Simulation summary

formula; system; functional; remark; result
hydroxylated α-cristobalite SiO2(101) (single silanols, 4.9 OH/nm²); "band of the symmetric N-C stretch of CH2 bonded to C and N (mixed with the rock of CH3 bonded to C; C-C stretch of CH3 bonded to C; one mode per cell) at the reacting site after the step O-H* + Hf(NEt2)4 → O-Hf(NEt2)3* + HNEt2, A_cell = 1.6 nm²"; PBEsol; "such values missed their lab check in r2SCAN+rVV10; the product may have lower forms"; harm. freq. 839 cm-1
β-Si3N4(0001) with NH2 and NH coverages of 6.0 and 6.0 nm⁻²; band of the antisymmetric Si-N stretch of NH bonded to two Si (one mode per cell) at the reacting site after the step N-H* + MoCl5 → N-MoCl4* + HCl, A_cell = 1.5 nm²; PBEsol; "such values missed their lab check in r2SCAN+rVV10; other bonds also changed, which the equation doesn't show; the product may have lower forms; less sure, as it couples to atoms that were held"; harm. freq. 913 cm-1
H-terminated Si(100)-(2×1) (one H per dimer atom); band of the bend of SiH bonded to three Si (6 modes per cell) at the reacting site before the step Si-H* + CoCp2 → Si-C5H5* + CoH(C5H5), A_cell = 1.2 nm²; r²SCAN+rVV10; -; "harmonic band position averaged over modes with intensities as weights 617 cm-1; harmonic band position after H → D exchange 456 cm-1"